Calculated properties

According to PBEsol, S at the (11-22)[1-100] symmetric tilt grain boundary of hcp Ru (solute concentration at the boundary of 1 atom/0.95 nm²) (remark: only its sign in r2SCAN was checked against measurements) has a Rice-Wang change in the work of separation per solute atom (negative if embrittling) (solute at its most stable site on either fracture surface) of -3.95 eV.